rhombohedral lead hafnium oxide PbHfO3 [R3m, No. 160] by WC → ΔEf -2.6 eV per atom